formula; system; theory; remark; gain ΔN_s in sphere-integrated s-state occupation, referenced to the same atom in the defect-free system
amorphous ternary oxide containing gallium and zinc in a mole ratio of 5 to 1; "Ga atom (with a share of the trapped electrons; neighbours O at 1.92, 1.93 and 1.99 Å; nearest metal Ga at 2.53 Å; 1.47 Å from the defect) at an O vacancy (charge 0; the missing O was bonded to 3 Ga; nearest metals Ga at 1.5 Å, Ga at 1.6 Å, Ga at 2.3 Å, Ga at 3.4 Å and Ga at 3.4 Å)"; r²SCAN; a learned potential made the glass; 0.13
amorphous In-Ga-Zn-O (In:Ga:Zn = 1:3:2); "In atom (with a share of the trapped electrons; neighbours O at 2.07, 2.19 and 2.20 Å; nearest metal Ga at 2.54 Å; 2.72 Å from the defect) at interstitial H (charge -1; as a hydroxyl; nearest metals Ga at 2.4 Å, Ga at 2.7 Å, Ga at 2.7 Å, In at 2.7 Å and In at 2.8 Å)"; r²SCAN; "a learned potential made the glass; metals trap two of the electrons, and in HSE06 such forms are almost never as stable as charge +1"; 0.14